Simulation summary

rhombohedral SrCO$_3$ (space group R3m), under biaxial strain of -2.25% in the (11$\bar{2}$0) plane, other dimensions fixed / MACE-MPA-0 (machine-learned potential) / energy relative to the unstrained cell 5.476 meV/atom / mean in-plane stress, positive in tension -3.020 GPa
black orthorhombic CsPbI$_3$, ε_[100] = -0.8%, uniaxial / r2SCAN+rVV10 / energy relative to the unstrained cell 0.112 meV/atom / uniaxial stress, positive in tension -0.102 GPa
orthorhombic Li$_3$ClI$_2$ (space group Imm2), ε$_{biax}$ = +0.75% in the (001) plane / PET-OMat-S+D3(BJ) (machine-learned potential) / energy relative to the unstrained cell 0.119 meV/atom / mean in-plane stress, positive in tension 0.087 GPa
triclinic SnGe$_7$Si$_4$ (space group P1), ε$_{biax}$ = +1.6% in the (001) plane / MACE-MPA-0 (machine-learned potential) / energy relative to the unstrained cell 5.270 meV/atom / mean in-plane stress, positive in tension 2.220 GPa
β-Ga$_2$O$_3$ (space group C2/m), ε$_{biax}$ = +1.5% in the (010) plane / DFT (r2SCAN) / energy relative to the unstrained cell 5.436 meV/atom / mean in-plane stress, positive in tension 5.442 GPa
rhombohedral B$_7$P$_2$As$_3$Sb$_2$ (space group R3m), ε$_{biax}$ = +1.2% in the (11$\bar{2}$0) plane / DFT (PBEsol) / energy relative to the unstrained cell 4.225 meV/atom / mean in-plane stress, positive in tension 3.908 GPa
Bi2STeCl2 (space group P3m1), +1% uniaxial strain along [0001] / r2SCAN+D3(BJ)-ATM / energy relative to the unstrained cell 0.163 meV/atom / uniaxial stress, positive in tension 0.172 GPa
wolframite-type InVO$_4$ (space group P2/c), ε$_{biax}$ = -1.5% in the (001) plane / MACE-MPA-0 (machine-learned potential) / energy relative to the unstrained cell 4.002 meV/atom / mean in-plane stress, positive in tension -3.847 GPa